Relaxed structures from a DFT study of these cases:
- the reaction Pb(PMe3)* + PMe3(g) → Pb(PMe3)2* at a top Pb atom (originally bonded to 7 F) on β-PbF2(111)
- the reaction Pb(PMe3)2* + 2 F* → Pb vacancy + PbF2(PMe3)2(g) at a top Pb atom (originally bonded to 7 F) on β-PbF2(111)
- the reaction Pb* + 2 F* → Pb vacancy + PbF2(g) at a top Pb atom (originally bonded to 7 F) on β-PbF2(111)
- the reaction Pb* + 2 F* + 2 PMe3(g) → Pb vacancy + PbF2(PMe3)2(g) at a top Pb atom (originally bonded to 7 F) on β-PbF2(111)
- the etch reaction PbF2(s) + 2 PMe3(g) → PbF2(PMe3)2(g) of bulk PbF2 (Fm-3m)
- a top Pb atom (originally bonded to 7 F) carrying 1 PMe3 on β-PbF2(111)
- a top Pb atom (originally bonded to 7 F) carrying 2 PMe3 on β-PbF2(111)

They can include metastable forms and reference structures, such as a clean host or a free molecule. Learned potentials proposed many of the starting structures, and made any amorphous part.

A slab (C6F54H18P2Pb27), relaxed in r2SCAN+rVV10 with the first 18 atoms held:
107
Lattice="12.4969 0 0 6.2484 10.8226 0 0 0 27.5" pbc="T T F"
F 4.166 0.001 6.001
F 8.331 0.001 6
F 12.496 0.004 6
F 2.083 3.609 6.001
F 6.249 3.609 6
F 10.413 3.61 6.001
F 4.167 7.217 6
F 8.331 7.219 6
F 12.497 7.216 6.001
Pb 4.162 2.405 6.655
Pb 8.329 2.406 6.654
Pb 12.493 2.402 6.655
Pb 6.244 6.012 6.654
Pb 10.411 6.012 6.655
Pb 14.575 6.012 6.655
Pb 8.329 9.618 6.656
Pb 12.495 9.621 6.655
Pb 16.66 9.619 6.654
F 10.414 1.217 7.54
F 4.163 4.812 7.546
F 2.081 1.208 7.562
F 6.247 1.207 7.564
F 8.342 4.815 7.562
F 12.49 4.807 7.56
F 6.242 8.41 7.565
F 10.413 8.42 7.551
F 14.589 8.41 7.553
F 4.16 2.36 9.098
F 8.304 2.396 9.086
F 12.514 2.407 9.093
F 6.27 5.953 9.124
F 10.439 6.031 9.094
F 14.532 5.975 9.124
F 12.477 9.646 9.081
F 8.373 9.651 9.085
F 16.638 9.696 9.115
Pb 2.083 1.184 9.989
Pb 6.249 1.195 9.995
Pb 10.406 1.215 9.998
Pb 4.161 4.84 10.031
Pb 8.325 4.833 10.028
Pb 12.5 4.815 10.037
Pb 10.411 8.429 9.965
Pb 14.627 8.41 10.046
Pb 6.206 8.392 10.068
F 4.154 7.192 10.598
F 8.352 7.226 10.73
F 12.474 0.044 10.913
F 8.344 0.071 10.923
F 6.329 3.575 10.963
F 10.417 3.639 11.028
F 14.486 3.555 10.968
F 12.485 7.197 10.964
F 10.405 10.806 10.989
F 4.155 4.381 12.408
F 10.425 1.152 12.501
F 6.379 8.491 12.505
F 14.41 8.564 12.472
F 2.17 1.295 12.572
F 6.163 1.328 12.577
F 12.538 4.848 12.575
F 8.253 4.852 12.568
F 10.591 8.41 12.55
Pb 8.409 0.002 13.413
Pb 2.121 3.442 13.356
Pb 6.23 3.496 13.366
Pb 10.431 3.688 13.398
Pb 8.372 7.317 13.366
Pb 12.483 7.347 13.351
Pb 18.632 10.796 13.385
Pb 4.19 0.006 13.455
H 16.219 7.755 13.691
H 4.883 6.441 13.854
F 8.32 2.413 13.974
F 12.492 2.378 13.98
F 10.449 6.08 14.099
H 15.66 6.129 14.152
F 12.448 9.608 14.218
F 4.152 2.34 14.263
C 3.967 6.863 14.264
F 8.464 9.552 14.252
F 16.659 10.041 14.424
F 7.101 6.96 15.317
H 10.899 7.313 15.933
P 4.217 7.287 16.007
H 14.739 8.684 16.008
H 14.313 6.99 16.354
H 5.394 5.251 16.465
C 15.041 7.785 16.548
H 3.635 4.972 16.566
Pb 6.615 8.799 16.564
H 11.213 8.889 16.685
H 8.931 5.538 16.752
C 4.445 5.666 16.807
C 10.909 7.86 16.878
H 11.634 7.391 17.551
P 9.217 7.782 17.569
H 15.043 8.005 17.616
C 8.958 5.987 17.745
H 4.515 5.805 17.885
H 7.993 5.832 18.226
H 9.753 5.525 18.337
F 6.333 7.738 18.39
C 9.435 8.327 19.297
H 9.726 9.378 19.323
H 10.197 7.735 19.81
H 8.477 8.215 19.806

A slab (C6F54H18P2Pb27), relaxed in r2SCAN+rVV10 with the first 18 atoms held:
107
Lattice="12.4969 0 0 6.2484 10.8226 0 0 0 27.5" pbc="T T F"
F 4.166 0.001 6.001
F 8.331 0.001 6
F 12.496 0.004 6
F 2.083 3.609 6.001
F 6.249 3.609 6
F 10.413 3.61 6.001
F 4.167 7.217 6
F 8.331 7.219 6
F 12.497 7.216 6.001
Pb 4.162 2.405 6.655
Pb 8.329 2.406 6.654
Pb 12.493 2.402 6.655
Pb 6.244 6.012 6.654
Pb 10.411 6.012 6.655
Pb 14.575 6.012 6.655
Pb 8.329 9.618 6.656
Pb 12.495 9.621 6.655
Pb 16.66 9.619 6.654
F 10.414 1.217 7.539
F 4.163 4.812 7.547
F 2.08 1.208 7.56
F 6.247 1.207 7.562
F 8.342 4.815 7.562
F 12.491 4.806 7.559
F 6.242 8.41 7.566
F 10.412 8.419 7.551
F 14.589 8.41 7.553
F 4.16 2.358 9.098
F 8.303 2.395 9.086
F 12.514 2.407 9.094
F 6.271 5.954 9.125
F 10.439 6.029 9.094
F 14.532 5.976 9.125
F 12.476 9.645 9.081
F 8.373 9.652 9.085
F 16.637 9.696 9.115
Pb 2.084 1.183 9.988
Pb 6.249 1.194 9.993
Pb 10.406 1.215 9.996
Pb 4.162 4.841 10.031
Pb 8.325 4.833 10.027
Pb 12.501 4.815 10.037
Pb 10.411 8.427 9.964
Pb 14.627 8.409 10.047
Pb 6.206 8.393 10.068
F 4.154 7.193 10.592
F 8.351 7.225 10.727
F 12.473 0.045 10.912
F 8.344 0.068 10.924
F 6.323 3.574 10.963
F 10.419 3.638 11.025
F 14.492 3.557 10.969
F 12.483 7.197 10.967
F 10.406 10.806 10.985
F 4.157 4.41 12.417
F 10.425 1.151 12.5
F 6.376 8.489 12.507
F 14.413 8.558 12.475
F 2.171 1.296 12.568
F 6.168 1.326 12.574
F 8.255 4.847 12.566
F 12.541 4.85 12.575
F 10.587 8.41 12.551
Pb 2.125 3.446 13.35
Pb 8.407 0 13.41
Pb 6.23 3.495 13.363
Pb 10.429 3.686 13.395
Pb 8.366 7.316 13.368
Pb 12.479 7.347 13.352
Pb 18.629 10.802 13.38
Pb 4.189 0.004 13.45
H 16.206 7.731 13.736
H 4.837 6.391 13.925
F 8.322 2.412 13.979
F 12.494 2.379 13.979
F 10.446 6.076 14.092
F 8.474 9.546 14.25
F 12.446 9.611 14.219
F 4.155 2.344 14.251
H 15.613 6.138 14.268
C 16.439 6.854 14.337
F 16.661 10.042 14.423
F 7.113 6.979 15.334
H 10.89 7.203 15.962
P 4.237 7.329 16.061
H 14.782 8.756 16.077
H 5.397 5.288 16.542
H 14.336 7.076 16.461
C 15.081 7.862 16.626
Pb 6.644 8.845 16.554
H 11.238 8.819 16.605
H 3.637 5.042 16.711
H 8.86 5.54 16.875
C 4.466 5.729 16.903
C 10.917 7.811 16.869
H 11.638 7.376 17.568
P 9.23 7.812 17.576
H 15.108 8.1 17.69
C 8.922 6.037 17.844
H 4.574 5.902 17.973
H 7.961 5.936 18.349
H 9.712 5.579 18.444
F 6.355 7.85 18.419
H 9.788 9.48 19.246
C 9.475 8.436 19.274
H 10.227 7.854 19.812
H 8.517 8.371 19.791

A slab (C6F54H18P2Pb27), relaxed in r2SCAN+rVV10 with the first 18 atoms held:
107
Lattice="12.4969 0 0 6.2484 10.8226 0 0 0 27.5" pbc="T T F"
F 4.166 0.001 6.001
F 8.331 0.001 6
F 12.496 0.004 6
F 2.083 3.609 6.001
F 6.249 3.609 6
F 10.413 3.61 6.001
F 4.167 7.217 6
F 8.331 7.219 6
F 12.497 7.216 6.001
Pb 4.162 2.405 6.655
Pb 8.329 2.406 6.654
Pb 12.493 2.402 6.655
Pb 6.244 6.012 6.654
Pb 10.411 6.012 6.655
Pb 14.575 6.012 6.655
Pb 8.329 9.618 6.656
Pb 12.495 9.621 6.655
Pb 16.66 9.619 6.654
F 10.422 1.216 7.534
F 8.346 4.813 7.534
F 6.241 8.416 7.546
F 2.08 1.207 7.557
F 6.249 1.201 7.574
F 4.16 4.813 7.558
F 12.49 4.809 7.567
F 10.413 8.416 7.563
F 14.578 8.412 7.562
F 4.167 2.357 9.097
F 8.308 2.391 9.08
F 12.527 2.419 9.097
F 6.28 5.953 9.115
F 10.442 6.033 9.099
F 14.531 5.987 9.127
F 8.38 9.65 9.088
F 12.456 9.646 9.098
F 16.621 9.686 9.113
Pb 2.083 1.187 9.981
Pb 6.248 1.197 10.004
Pb 10.414 1.209 9.993
Pb 8.338 4.818 10.001
Pb 12.51 4.819 10.036
Pb 6.198 8.389 10.049
Pb 10.397 8.422 9.989
Pb 4.173 4.845 10.053
Pb 14.611 8.41 10.054
F 16.641 7.205 10.576
F 12.482 0.024 10.825
F 8.332 7.197 10.822
F 6.328 3.584 10.939
F 8.348 0.08 10.95
F 10.451 3.625 11.015
F 14.529 3.578 10.985
F 12.45 7.193 10.983
F 10.41 10.815 11.008
F 10.426 1.128 12.484
F 4.185 4.537 12.474
F 8.319 4.826 12.481
F 6.306 8.435 12.471
F 14.354 8.564 12.484
F 6.145 1.118 12.613
F 2.18 1.319 12.554
F 12.543 4.855 12.593
F 10.564 8.431 12.57
Pb 8.407 0.026 13.418
Pb 4.269 0.051 13.434
Pb 2.164 3.462 13.358
Pb 6.31 3.643 13.395
Pb 10.473 3.683 13.389
Pb 8.198 7.219 13.39
Pb 12.421 7.355 13.362
Pb 18.661 10.803 13.36
H 4.716 6.513 13.826
H 16.195 7.959 13.826
F 8.342 2.398 13.943
F 12.53 2.365 14.012
F 10.404 6.049 14.086
F 4.151 2.318 14.232
F 12.412 9.639 14.269
C 16.447 7.055 14.372
F 6.799 5.78 14.531
H 15.554 6.425 14.457
F 16.77 10.194 14.577
F 7.811 9.293 14.732
H 10.156 7.591 15.738
P 4.532 7.472 16.031
H 15.33 9.151 16.349
H 5.515 5.321 16.432
H 8.132 5.634 16.486
H 10.336 9.126 16.61
C 10.146 8.058 16.724
H 3.78 5.32 16.847
H 14.712 7.531 16.758
C 15.569 8.205 16.836
Pb 6.348 9.407 16.806
C 4.713 5.888 16.9
H 10.944 7.613 17.323
C 8.333 5.978 17.502
P 8.527 7.785 17.512
H 9.233 5.495 17.891
H 4.956 6.101 17.941
H 15.802 8.382 17.887
H 7.481 5.719 18.132
F 5.741 8.381 18.64
C 8.81 8.173 19.267
H 9.112 9.216 19.369
H 9.587 7.534 19.692
H 7.867 8.033 19.794

A slab (C6F54H18P2Pb27), relaxed in r2SCAN+rVV10 with the first 18 atoms held:
107
Lattice="12.4969 0 0 6.2484 10.8226 0 0 0 27.5" pbc="T T F"
F 4.166 0.001 6.001
F 8.331 0.001 6
F 12.496 0.004 6
F 2.083 3.609 6.001
F 6.249 3.609 6
F 10.413 3.61 6.001
F 4.167 7.217 6
F 8.331 7.219 6
F 12.497 7.216 6.001
Pb 4.162 2.405 6.655
Pb 8.329 2.406 6.654
Pb 12.493 2.402 6.655
Pb 6.244 6.012 6.654
Pb 10.411 6.012 6.655
Pb 14.575 6.012 6.655
Pb 8.329 9.618 6.656
Pb 12.495 9.621 6.655
Pb 16.66 9.619 6.654
F 10.411 1.198 7.532
F 4.181 4.821 7.547
F 10.403 8.426 7.528
F 14.601 8.422 7.545
F 2.076 1.189 7.552
F 6.249 1.204 7.556
F 8.326 4.825 7.563
F 12.497 4.817 7.561
F 6.232 8.404 7.697
F 4.174 2.379 9.075
F 8.3 2.408 9.069
F 12.508 2.444 9.082
F 6.264 5.983 9.107
F 10.441 6.007 9.084
F 14.547 5.968 9.113
F 8.338 9.611 9.071
F 12.477 9.645 9.067
F 16.672 9.662 9.099
Pb 2.065 1.177 10.004
Pb 6.232 1.19 9.988
Pb 10.417 1.218 9.981
Pb 4.151 4.835 10.044
Pb 8.327 4.83 10.013
Pb 6.22 8.406 9.991
Pb 10.418 8.426 9.96
Pb 12.519 4.823 10.061
Pb 14.633 8.416 10.057
F 12.472 0.02 10.641
F 4.172 7.2 10.59
F 8.352 7.21 10.622
F 8.334 0.034 10.856
F 14.5 3.527 10.977
F 6.281 3.578 10.97
F 12.506 7.223 10.966
F 10.401 10.796 10.956
F 10.459 3.721 11.067
F 10.192 1.356 12.455
F 4.107 4.449 12.458
F 10.649 8.43 12.49
F 14.485 8.536 12.491
F 2.103 1.28 12.565
F 6.108 1.3 12.582
F 8.257 4.788 12.585
F 12.809 4.994 12.594
Pb 12.543 7.351 13.34
Pb 8.354 0.046 13.418
Pb 2.078 3.436 13.379
Pb 6.13 3.484 13.388
Pb 10.265 3.592 13.432
Pb 8.564 7.168 13.419
Pb 12.304 0.122 13.527
Pb 10.423 10.789 13.49
H 16.495 7.949 13.826
F 12.398 2.468 13.895
H 5.137 6.605 13.866
F 10.53 6.068 13.955
F 8.219 2.389 14.111
F 6.713 8.671 14.077
H 15.921 6.314 14.224
F 12.42 9.742 14.184
F 4.227 2.288 14.274
C 4.25 7.024 14.34
F 16.592 10.423 14.64
F 9.345 8.871 14.935
F 1.039 0.164 15.414
F 7.806 6.603 15.504
P 4.587 7.363 16.098
H 10.637 6.417 16.164
H 15.149 8.796 16.227
Pb 7.432 8.795 16.31
H 11.588 9.188 16.313
H 3.949 5 16.398
H 5.715 5.259 16.43
H 14.661 7.087 16.391
C 15.408 7.836 16.676
C 4.75 5.657 16.753
C 10.76 6.402 17.247
C 11.608 9.086 17.399
H 11.803 6.186 17.5
H 10.124 5.605 17.637
H 12.575 8.672 17.7
H 4.74 5.667 17.844
H 15.397 7.95 17.76
H 11.499 10.081 17.835
P 10.23 8.009 17.939
C 10.657 7.777 19.712
H 11.693 7.448 19.833
H 9.997 7.031 20.157
H 10.52 8.714 20.253

A molecule (C6F2H18P2Pb), relaxed in r2SCAN+rVV10:
29
C6F2H18P2Pb
Pb -1.175 -1.117 0.887
F 0.02 0.504 1.589
F -0.587 -1.044 -1.162
P 1.694 -1.84 0.91
C 2.546 -3.375 0.389
C 2.544 -1.412 2.468
C 2.36 -0.608 -0.252
H 2.317 -4.184 1.083
H 3.629 -3.237 0.35
H 2.19 -3.663 -0.601
H 3.626 -1.345 2.332
H 2.328 -2.16 3.232
H 2.155 -0.45 2.801
H 2.012 0.373 0.074
H 3.452 -0.632 -0.278
H 1.949 -0.803 -1.242
P -2.293 1.272 -0.459
C -0.763 2.125 -0.954
C -3.077 0.907 -2.066
C -3.316 2.643 0.193
H -0.141 1.404 -1.486
H -0.23 2.436 -0.056
H -0.974 2.986 -1.592
H -3.149 1.801 -2.691
H -2.466 0.157 -2.568
H -4.076 0.499 -1.914
H -4.318 2.283 0.427
H -3.392 3.462 -0.526
H -2.866 3.02 1.112
